HISS predicts that hexagonal LaCu₂Ga₃ (space group P6/mmm, #191) (ε_biax = +1.6% in the (101̄0) plane) has a theoretical energy band gap of 0.00 eV.

DFT (PBEsol) gives monoclinic YScAl₂N₄ (space group C2/m, #12) (ε_biax = +4.5% in the (001) plane) a theoretical energy band gap of 0.74 eV.